Formula & Case & Method & Result \\
\hline
gas-phase transition state for the protolysis WOF$_{4}$ + (CH$_{3}$)$_{3}$CNH$_{2}$ → WO((CH$_{3}$)$_{3}$CNH)F$_{3}$ + HF & on the S = 0 spin surface & ωB97X-D3(BJ) & absolute value of the imaginary frequency 199 cm^-1; overall charge on the first reactant's atoms by Hirshfeld (stockholder) partitioning -0.18 e \\
WSi$_{2}$ & step running along the [1$\bar{1}$1] direction on the (110) facet, C11b structure, unreconstructed, one layer high, from the vicinal (4 3 -1) surface with terraces 13.7 Å wide, lowest-energy edge termination in PBEsol at midway chemical potentials, whose least coordinated atom is Si with 5 neighbours, stoichiometric, mean over the W atoms with 8 neighbours within 3.13 Å & DFT-PBEsol & displacement Δz from the ideal bulk site along the outward normal of the vicinal surface -0.14 angstrom; average relative bond-length change Δd/d$_{bulk}$ -1.2 %; mean energy of the filled d states (E$_{F}$ set to zero) -2.37 eV \\